First-principles data

Formula, Space group, Case, Functional, Remark, Isotropic ¹³C hyperfine coupling constant [MHz], Dipolar ¹³C hyperfine coupling constant T (A∥ = a_iso + 2T) [MHz], Voronoi spin population of the atom [electrons]
C, Fd-3m, "Be on C's site next to interstitial C, charge -1, spin 1/2, about C1 symmetry, nucleus: C with 2 C at 1.25 to 1.34 Å and 1 Be at 1.59 Å, part of the defect and with the most spin", DD-PBE0 on HSE06 geometries, this charge is never the stable one, 132, 71.2, 0.622
3C-silicon carbide, F-43m, "Ag at the Si position, 3C polytype, charge -2, spin 1/2, about C3v symmetry, nucleus: C with 3 Si at 1.83 to 1.84 Å and 1 Ag at 2.16 Å, with the most spin", PBEsol on HSE06 geometries, a mean over unlike nuclei or directions, 27.6, 30.0, 0.318